r2SCAN+SOC predicts that triclinic GaIn3NAs3 (P1) has a density of states within about 0.4 eV of the Fermi energy of 0.080 states/eV per atom. rMS-RPBEl gives a (11-20) slab of hexagonal Zr4GeC2S (P-6m2) (film 8.4 angstroms in thickness) a density of states within about 0.2 eV of the Fermi energy of 0.474 states/eV per atom.